With r²SCAN, we obtain for Zn-site Na at a perfect (undissociated) screw dislocation in TeZn [F-43m] (Burgers vector 1/2⟨110⟩, line along ⟨110⟩, lowest-energy core found, one defect per 17.3 Å of dislocation line) a distance from Na to its nearest atom (in the bulk, charge -1) of 2.87 Å and a Löwdin charge of Na (in the bulk, charge -1) of 0.58 e.